Computed values

compound  space group  theory  result
CuAu-ordered GaAs0.5P0.5  -  PBE  Voigt–Reuss–Hill shear modulus 45.64 GPa; VRH Young's modulus 112.0 GPa; highest Γ-point phonon frequency of the simulation cell 331.5 cm^-1; ΔH_mix relative to GaAs (F-43m) and GaP (F-43m) 9.504 meV atom⁻¹; Poisson's ratio from the Hill-averaged bulk and shear moduli 0.227; vL (polycrystal) 5.311 km/s
AgNaO2  C2/m  PBEsol  length of lattice vector a 6.462 Å; unit-cell parameter b 2.976 Å; cell length c 6.224 Å; ρ 5.203 g/cm3; mean nearest-neighbour distance 2.098 Å; lattice angle β of the conventional cell 119.7 degrees